Computed values

A Ga atom (neighbours O at 1.86, 1.89, 2.00, 2.03, 2.08 and 2.24 Å; nearest metal Ga at 2.77 Å; 4.28 Å from the defect) at interstitial H (charge 0; as H on metal; nearest metals Ga at 2.0 Å, Ga at 2.7 Å, Ga at 2.8 Å, Ga at 3.0 Å and Ga at 3.1 Å) in amorphous In-Ga mixed oxide with a molar In-to-Ga ratio of 1:2 was studied in HSE06 on r2SCAN geometries (remark: a learned potential made the glass; this form is never the stable one in HSE06), where its local s spin magnetization inside the PAW sphere equals 0.001 electrons, its atomic p spin population (PAW sphere) equals 0.001 electrons and its d component of the site-projected spin magnetisation (PAW sphere) equals 0.000 electrons.
Within DFT (r2SCAN), a Zn atom (neighbours O at 1.98, 2.00, 2.03, 2.10 and 2.40 Å; nearest metal Ga at 2.88 Å; 4.21 Å from the defect) at an O vacancy holding two H (charge +1; as two H on metals; the missing O was bonded to 2 In, 1 Ga and 1 Zn; nearest metals In at 2.1 Å, Zn at 2.2 Å, Ga at 2.3 Å, In at 2.7 Å and Zn at 3.1 Å) in amorphous InGaZnO4 (remark: a learned potential made the glass; the structure isn't a minimum in HSE06; this form is never the stable one in HSE06) is found to have a local s spin magnetization inside the PAW sphere of 0.003 electrons, an atomic p spin population (PAW sphere) of 0.005 electrons and a d component of the site-projected spin magnetisation (PAW sphere) of 0.009 electrons.
Within DFT (r2SCAN), an O atom (neighbours Ga at 1.93 Å (which has 4 O), Ga at 1.94 Å (4 O), Ga at 2.13 Å (4 O), Ga at 2.16 Å (4 O); 1.75 Å from the defect) at an O vacancy (charge +1; the missing O was bonded to 2 Ga and 2 Zn; nearest metals Ga at 2.0 Å, Ga at 2.1 Å, Zn at 2.5 Å, Zn at 2.7 Å and Ga at 3.1 Å) in amorphous Ga-Zn mixed oxide with a molar Ga-to-Zn ratio of 5:1 (remark: a learned potential made the glass; this form is never the stable one in HSE06) is found to have a local s spin magnetization inside the PAW sphere of 0.024 electrons and an atomic p spin population (PAW sphere) of 0.046 electrons.
A Ga atom (neighbours O at 1.83, 1.85, 1.85 and 1.85 Å; nearest metal In at 2.99 Å; 2.72 Å from the defect) at interstitial H (charge 0; as H on metal; nearest metals Zn at 1.9 Å, Ga at 2.7 Å, Ga at 3.0 Å, Ga at 3.2 Å and Zn at 3.4 Å) in amorphous oxide with a metal composition of In:Ga:Zn = 1:2:1 was studied in DFT (r2SCAN) (remark: a learned potential made the glass; the structure isn't a minimum in HSE06; this form is never the stable one in HSE06), where its local s spin magnetization inside the PAW sphere equals -0.001 electrons, its atomic p spin population (PAW sphere) equals -0.002 electrons and its d component of the site-projected spin magnetisation (PAW sphere) equals 0.002 electrons.
An In atom (neighbours O at 2.05, 2.12, 2.18 and 2.19 Å; H at 1.72 Å; nearest metal In at 3.02 Å; 1.72 Å from the defect) at an O vacancy holding one H (charge 0; as H on metal; the missing O was bonded to 3 In and 1 Ga; nearest metals Ga at 1.6 Å, In at 2.3 Å, In at 2.5 Å, In at 3.6 Å and Ga at 3.8 Å) in amorphous oxide with a metal composition of In:Ga:Zn = 3:1:1 was studied in HSE06 on r2SCAN geometries (remark: a learned potential made the glass; it may ionize in a larger cell; this form is never the stable one in HSE06), where its local s spin magnetization inside the PAW sphere equals -0.004 electrons, its atomic p spin population (PAW sphere) equals 0.003 electrons and its d component of the site-projected spin magnetisation (PAW sphere) equals 0.008 electrons.
Within HSE06 on r2SCAN geometries, a Zn atom (neighbours O at 1.90, 1.91, 1.99 and 2.06 Å; nearest metal Zn at 2.87 Å; 4.37 Å from the defect) at an O vacancy (charge +1; the missing O was bonded to 1 In and 2 Zn; nearest metals Zn at 1.9 Å, In at 2.0 Å, Zn at 2.9 Å, Zn at 3.3 Å and Zn at 3.4 Å) in amorphous In-Zn oxide (In:Zn = 1:2) (remark: a learned potential made the glass; it may ionize in a larger cell; this form is never the stable one in HSE06) is found to have a local s spin magnetization inside the PAW sphere of 0.003 electrons, an atomic p spin population (PAW sphere) of 0.004 electrons and a d component of the site-projected spin magnetisation (PAW sphere) of 0.002 electrons.
A Ga atom (neighbours O at 1.78, 1.82 and 1.91 Å; nearest metal In at 3.09 Å; 1.77 Å from the defect) at an O vacancy (charge +1; the missing O was bonded to 2 In and 1 Ga; nearest metals In at 1.7 Å, Ga at 1.8 Å, In at 2.5 Å, Ga at 2.9 Å and Zn at 3.0 Å) in amorphous oxide with a metal composition of In:Ga:Zn = 2:3:1 was studied in LAK on r2SCAN geometries (remark: a learned potential made the glass; this form is never the stable one in HSE06), where its local s spin magnetization inside the PAW sphere equals 0.037 electrons, its atomic p spin population (PAW sphere) equals 0.068 electrons and its d component of the site-projected spin magnetisation (PAW sphere) equals 0.014 electrons.
Within LAK on r2SCAN geometries, an In atom (neighbours O at 2.02, 2.05, 2.12 and 2.15 Å; nearest metal Zn at 3.14 Å; 3.97 Å from the defect) at an O vacancy holding one H (charge 0; as H on metal; the missing O was bonded to 2 Ga and 1 Zn; nearest metals Ga at 1.9 Å, Zn at 2.5 Å, Ga at 2.7 Å, Zn at 3.1 Å and Zn at 3.2 Å) in amorphous oxide with a metal composition of In:Ga:Zn = 1:1:2 (remark: a learned potential made the glass; this form is never the stable one in HSE06) is found to have a local s spin magnetization inside the PAW sphere of 0.001 electrons, an atomic p spin population (PAW sphere) of 0.001 electrons and a d component of the site-projected spin magnetisation (PAW sphere) of 0.000 electrons.
Within LAK on r2SCAN geometries, an O atom (neighbours Zn at 1.91 Å (which has 3 O), Zn at 1.95 Å (4 O), In at 2.12 Å (6 O); 2.74 Å from the defect) at interstitial H (charge 0; as H on metal; nearest metals Zn at 1.6 Å, Zn at 1.9 Å, In at 2.4 Å, Zn at 3.1 Å and Zn at 3.2 Å) in amorphous In-Zn mixed oxide with a molar In-to-Zn ratio of 1:1 (remark: a learned potential made the glass; the structure isn't a minimum in HSE06; this form is never the stable one in HSE06) is found to have a local s spin magnetization inside the PAW sphere of 0.003 electrons and an atomic p spin population (PAW sphere) of 0.109 electrons.
Within HSE06 on r2SCAN geometries, an H atom (neighbours Zn at 1.68 Å (which has 4 O), Ga at 1.99 Å (4 O); nearest O at 2.15 and 2.41 Å) with the most spin in its sphere at interstitial H (charge 0; as H on metal; nearest metals Zn at 1.7 Å, Ga at 2.0 Å, In at 2.9 Å, In at 3.0 Å and Ga at 3.2 Å) in amorphous In-Ga-Zn oxide (In:Ga:Zn = 2:1:2) (remark: a learned potential made the glass; the structure isn't a minimum in HSE06; this form is never the stable one in HSE06) is found to have a local s spin magnetization inside the PAW sphere of 0.227 electrons.
An O atom (neighbours Zn at 1.91 Å (which has 4 O), In at 2.10 Å (6 O), In at 2.10 Å (5 O); 7.5 Å from the defect) at an O vacancy holding two H (charge +1; as two H on metals; the missing O was bonded to 2 In and 2 Zn; nearest metals Zn at 2.1 Å, In at 2.3 Å, In at 2.5 Å, In at 3.0 Å and Zn at 3.3 Å) in amorphous In-Zn oxide (In:Zn = 2:1) was studied in HSE06 on r2SCAN geometries (remark: a learned potential made the glass; the structure isn't a minimum in HSE06; this form is never the stable one in HSE06), where its local s spin magnetization inside the PAW sphere equals 0.001 electrons and its atomic p spin population (PAW sphere) equals 0.041 electrons.
A Zn atom (neighbours O at 1.90, 1.94, 2.04 and 2.16 Å; nearest metal Zn at 3.15 Å; 5.84 Å from the defect) at an O vacancy holding one H (charge 0; as H on metal; the missing O was bonded to 5 Zn; nearest metals Zn at 2.0 Å, Zn at 2.2 Å, Zn at 2.2 Å, Zn at 2.4 Å and Zn at 2.4 Å) in amorphous Ga-Zn mixed oxide with a molar Ga-to-Zn ratio of 1:5 was studied in LAK on r2SCAN geometries (remark: a learned potential made the glass; it may ionize in a larger cell; this form is never the stable one in HSE06), where its local s spin magnetization inside the PAW sphere equals 0.005 electrons, its atomic p spin population (PAW sphere) equals 0.002 electrons and its d component of the site-projected spin magnetisation (PAW sphere) equals 0.001 electrons.
An H atom (neighbours Zn at 1.92 Å (which has 5 O), In at 1.97 Å (4 O); nearest O at 2.37 and 2.57 Å) with the most spin in its sphere at interstitial H (charge 0; as H on metal; nearest metals Zn at 1.9 Å, In at 2.0 Å, Ga at 2.6 Å, In at 2.9 Å and Zn at 3.0 Å) in amorphous oxide with a metal composition of In:Ga:Zn = 3:1:2 was studied in DFT (r2SCAN) (remark: a learned potential made the glass; the structure isn't a minimum in HSE06; this form is never the stable one in HSE06), where its local s spin magnetization inside the PAW sphere equals 0.171 electrons.
A Ga atom (neighbours O at 1.89, 1.91 and 1.93 Å; nearest metal Zn at 2.81 Å; 2.07 Å from the defect) with the most spin in its sphere at an O vacancy holding one H (charge 0; as H on metal; the missing O was bonded to 2 Ga and 1 Zn; nearest metals Ga at 1.7 Å, Ga at 2.1 Å, Zn at 2.2 Å, Ga at 3.1 Å and Ga at 3.3 Å) in amorphous Ga-Zn mixed oxide with a molar Ga-to-Zn ratio of 2:1 was studied in LAK on r2SCAN geometries (remark: a learned potential made the glass; it may ionize in a larger cell; this form is never the stable one in HSE06), where its local s spin magnetization inside the PAW sphere equals 0.174 electrons, its atomic p spin population (PAW sphere) equals 0.096 electrons and its d component of the site-projected spin magnetisation (PAW sphere) equals 0.003 electrons.
Within LAK on r2SCAN geometries, an In atom (neighbours O at 2.14, 2.15, 2.17, 2.17 and 2.45 Å; nearest metal Ga at 3.16 Å; 2.24 Å from the defect) at an O vacancy (charge +1; the missing O was bonded to 3 In and 1 Zn; nearest metals In at 2.1 Å, Zn at 2.2 Å, In at 2.2 Å, In at 2.6 Å and Ga at 3.3 Å) in amorphous oxide with a metal composition of In:Ga:Zn = 2:1:1 (remark: a learned potential made the glass; it may ionize in a larger cell; this form is never the stable one in HSE06) is found to have a local s spin magnetization inside the PAW sphere of 0.045 electrons, an atomic p spin population (PAW sphere) of 0.022 electrons and a d component of the site-projected spin magnetisation (PAW sphere) of 0.004 electrons.
An O atom (neighbours Ga at 1.82 Å (which has 4 O), Ga at 1.85 Å (3 O), Ga at 2.02 Å (5 O); 2.91 Å from the defect) at an O vacancy (charge +1; the missing O was bonded to 1 In and 2 Ga; nearest metals Ga at 1.7 Å, In at 2.2 Å, Ga at 2.7 Å, In at 3.4 Å and Ga at 3.4 Å) in amorphous oxide with a metal composition of In:Ga:Zn = 1:4:1 was studied in LAK on r2SCAN geometries (remark: a learned potential made the glass; this form is never the stable one in HSE06), where its local s spin magnetization inside the PAW sphere equals 0.008 electrons and its atomic p spin population (PAW sphere) equals 0.037 electrons.